DFT results

| Crystal | Symmetry | Functional | Result |
|---|---|---|---|
| NdHg | Pm-3m | r²SCAN | mean Bader charge on neodymium atoms 1.32 e; mean Bader charge on mercury atoms -1.32 e |
| RhPdGa2 | P4/mmm | r²SCAN | mean Bader charge on rhodium atoms -0.60 e; mean Bader charge on palladium atoms -0.57 e; mean Bader charge on gallium atoms 0.59 e |
| rhombohedral BaPt2Al | R-3m | r²SCAN | mean Bader charge on barium atoms 1.30 e; mean Bader charge on platinum atoms -1.60 e; mean Bader charge on aluminum atoms 1.90 e |
| hexagonal MgRhSn | P-62m | r²SCAN | mean Bader charge on magnesium atoms 1.60 e; mean Bader charge on rhodium atoms -1.52 e; mean Bader charge on tin atoms -0.08 e |
| Ruddlesden-Popper Ba2PbO4 | I4/mmm | r²SCAN | mean Bader charge on barium atoms 1.56 e; mean Bader charge on lead atoms 2.09 e; mean Bader charge on oxygen atoms -1.30 e |
| hexagonal NiZn15 | P-6m2 | r²SCAN | mean Bader charge on nickel atoms -0.30 e; mean Bader charge on zinc atoms 0.02 e |
| monoclinic Sc2V4Zn3N3 | C2/c | r²SCAN | mean Bader charge on scandium atoms 1.62 e; mean Bader charge on vanadium atoms 1.14 e; mean Bader charge on zinc atoms -0.81 e; mean Bader charge on nitrogen atoms -1.78 e |
| tetragonal HfZrCo2Ir2Zn2 | P-4m2 | r²SCAN | mean Bader charge on hafnium atoms 1.68 e; mean Bader charge on zirconium atoms 1.65 e; mean Bader charge on cobalt atoms -0.28 e; mean Bader charge on iridium atoms -1.64 e; mean Bader charge on zinc atoms 0.26 e |
| L13 Pt3Cu | - | r²SCAN | mean Bader charge on platinum atoms -0.15 e; mean Bader charge on copper atoms 0.45 e |
| rhombohedral Mg3GeI8 | R-3m | r2SCAN+rVV10 | mean Bader charge on magnesium atoms 1.68 e; mean Bader charge on germanium atoms 0.75 e; mean Bader charge on iodine atoms -0.72 e |
| tetragonal SrAu4GaAl8 | P4mm | r²SCAN | mean Bader charge on strontium atoms 1.38 e; mean Bader charge on gold atoms -3.40 e; mean Bader charge on gallium atoms -1.51 e; mean Bader charge on aluminum atoms 1.71 e |
| trigonal InRhPuO6 | P-31c | r2SCAN+U | mean Bader charge on indium atoms 2.05 e; mean Bader charge on rhodium atoms 1.48 e; mean Bader charge on plutonium atoms 2.62 e; mean Bader charge on oxygen atoms -1.02 e |